Simulation summary

Calculations on Hf(NO3)4 adsorbed on a full inhibitor layer of acetic acid (bound by AcOH → C2H3O2* + ½ H2; 7.4 per nm²) on bare W(110) slab (1.48 nm² cell) with r2SCAN+rVV10 (remark: not checked against measurements; the adsorbed precursor is ionized, so this holds only at about one per cell) yield an energy change on adsorption of the intact molecule (negative if bound) of -0.93 eV.
Calculations on bis(cyclopentadienyl)ruthenium adsorbed on a full inhibitor layer of bis(dimethylamino)dimethylsilane (bound by SiMe2(NMe2)2 + H* → SiC4H12N* + C2H7N; 2.1 per nm²), less one molecule per cell, on amorphous SiO2 with 4.1 OH per nm² (1.45 nm² cell) with rev-vdW-DF2//r2SCAN+rVV10 (remark: not checked against measurements; one patch of a glass that a learned potential made; the reference layer relaxed to a lower form; the slab has a lower form) yield an energy change on adsorption of the intact molecule (negative if bound) of -0.63 eV.
With HSE06-D3(BJ)//r2SCAN+rVV10, we obtain for HfCl4 adsorbed on a full inhibitor layer of (dimethylamino)trimethylsilane (bound by SiMe3(NMe2) + H* → SiC3H9* + C2H7N; 2.5 per nm²) on amorphous HfO2 with 6.7 OH per nm² (1.19 nm² cell) (remark: not checked against measurements; one patch of a glass that a learned potential made) an energy change on adsorption of the intact molecule (negative if bound) of -1.51 eV.
With rev-vdW-DF2//r2SCAN+rVV10, we obtain for (2,4-dimethylpentadienyl)(ethylcyclopentadienyl)ruthenium adsorbed on a full inhibitor layer of pyridine (bound by pyridine → pyridine*; 2.5 per nm²), less one molecule per cell, on bare Ru(0001) slab (1.57 nm² cell) (remark: not checked against measurements) an energy change on adsorption of the intact molecule (negative if bound) of -1.01 eV.
With HSE06-D3(BJ)//r2SCAN+rVV10, we obtain for tricarbonyl(trimethylenemethane)ruthenium adsorbed on a full inhibitor layer of butylamine (bound by BuNH2 → C4H11N*; 1.7 per nm²) on amorphous Si3N4 surface with 4.3 NH2 nm⁻² and 4.3 NH nm⁻² (1.16 nm² cell) (remark: not checked against measurements; one patch of a glass that a learned potential made; the reference layer relaxed to a lower form; the slab has a lower form) an energy change on adsorption of the intact molecule (negative if bound) of -0.79 eV.
Calculations on HfCl4 adsorbed on a full inhibitor layer of butanethiol (bound by BuSH → C4H9S* + ½ H2; 5.6 per nm²), less one molecule per cell, on TiN(100) (clean surface) (1.78 nm² cell) with r2SCAN+rVV10 (remark: not checked against measurements; the reference layer relaxed to a lower form) yield an energy change on adsorption of the intact molecule (negative if bound) of -0.34 eV.
With optB88-vdW//r2SCAN+rVV10, we obtain for tricarbonyl(trimethylenemethane)ruthenium adsorbed on a full inhibitor layer of aniline (bound by aniline + OH* → C6H6N* + H2O; 4.5 per nm²) on amorphous Al2O3 film surface with an areal OH density of 7.2/nm² (1.11 nm² cell) (remark: not checked against measurements; one patch of a glass that a learned potential made; the slab has a lower form) an energy change on adsorption of the intact molecule (negative if bound) of -0.62 eV.
Calculations on MoCl5 adsorbed on a full inhibitor layer of trimethoxy(propyl)silane (bound by Si(nPr)(OMe)3 → SiC5H13O2* + CH2O* + ½ H2; 2.0 per nm²) on bare Mo(110) (1.54 nm² cell) with optB88-vdW//r2SCAN+rVV10 (remark: not checked against measurements; the adsorbed precursor is ionized, so this holds only at about one per cell) yield an energy change on adsorption of the intact molecule (negative if bound) of -2.07 eV.